First-principles data

intermetallic IrCo$_{11}$ (space group P$\bar{6}$m2), Co-site Rh (site 3 of 6), 9.09% Rh by HSE (remark: doubtful: the cells may be in different spin or electronic states, so their differences needn't come from the stated change) → average DOS within approximately ±0.4 eV of the Fermi level 0.390 states/eV per atom, near-E$_{F}$ spin polarization -23.99 %, total spin magnetic moment of the cell 19.3 Bohr magnetons, largest on-site spin moment 2.140 Bohr magnetons
intermetallic CuAl$_{5}$ (space group P4/mmm), Al-site Zn (site 1 of 3), 1 in 20 by DFT-LDA → average DOS within approximately ±0.4 eV of the Fermi level 0.338 states/eV per atom
manganese nickel germanide Mn$_{2}$Ni$_{5}$Ge (space group Pbam) by DFT-LDA → average DOS within approximately ±0.4 eV of the Fermi level 0.681 states/eV per atom, near-E$_{F}$ spin polarization -17.48 %, largest on-site spin moment 3.264 Bohr magnetons
2H-NbS2 (space group P63/mmc) by r²SCAN+rVV10 → average DOS within approximately ±0.4 eV of the Fermi level 0.689 states/eV per atom
intermetallic Pd$_{3}$Al (space group Pm$\bar{3}$m) by r²SCAN+rVV10 → average DOS within approximately ±0.4 eV of the Fermi level 0.695 states/eV per atom
Sc4PdNi2Cu (space group R-3m) by vdW-DF3-opt1 → average DOS within approximately ±0.4 eV of the Fermi level 0.732 states/eV per atom
calcium rhodium platinum silicide Ca$_{2}$RhPt$_{3}$Si$_{4}$ (space group P$\bar{4}$m2), neutral Ca on the Pt site (4-fold site), 40-atom cell by r²SCAN → average DOS within approximately ±0.4 eV of the Fermi level 0.400 states/eV per atom
intermetallic Y$_{2}$PtGa$_{8}$ (space group P4/mmm), neutral Ga vacancy defect (site 2 of 3), 33-atom cell by GGA-PBEsol → average DOS within approximately ±0.4 eV of the Fermi level 0.342 states/eV per atom